KPmF4 (P4/mmm) | DFT-r2SCAN | depth of the self-trapped hole's level 4.32 eV | hole self-trapping energy 1.58 eV
cesium hexafluorozirconate (P-3m1, trigonal) | DFT-r2SCAN | depth of the self-trapped hole's level 4.77 eV | hole self-trapping energy 1.93 eV
La(OH)₂Cl (P2₁/m, monoclinic) | DFT-r2SCAN | depth of the self-trapped hole's level 2.55 eV | hole self-trapping energy 0.68 eV
rock-salt potassium iodide | r2SCAN+rVV10 | depth of the self-trapped hole's level 1.84 eV | hole self-trapping energy 0.45 eV | hole hopping barrier 0.24 eV
rock-salt NaCl | DFT-r2SCAN | depth of the self-trapped hole's level 2.90 eV | hole self-trapping energy 0.89 eV
CsKMg₂F₆ (P4/mmm, tetragonal) | DFT-r2SCAN | depth of the self-trapped hole's level 4.20 eV | hole self-trapping energy 1.40 eV
NaBi₃O₄Br₂ (Amm2, orthorhombic) | DFT-r2SCAN | depth of the self-trapped hole's level 0.55 eV | hole self-trapping energy 0.17 eV
actinium oxyfluoride (F-43m, cubic) | DFT-r2SCAN | depth of the self-trapped hole's level 2.27 eV | hole self-trapping energy 0.88 eV | hole hopping barrier 0.32 eV
Ruddlesden–Popper NaNdTiO₄ (P4/nmm, tetragonal) | DFT-r2SCAN | depth of the self-trapped hole's level 1.24 eV | hole self-trapping energy 0.44 eV
lithium hexafluorostannate (P4₂/mnm, tetragonal) | DFT-r2SCAN | depth of the self-trapped hole's level 4.05 eV | hole self-trapping energy 1.61 eV
potassium trichlorostannate (P2₁2₁2₁, orthorhombic) | r2SCAN+rVV10 | depth of the self-trapped hole's level 2.20 eV | hole self-trapping energy 0.84 eV
CsDy(SO₄)₂ (P-3m1, trigonal) | DFT-r2SCAN | depth of the self-trapped hole's level 2.90 eV | hole self-trapping energy 1.25 eV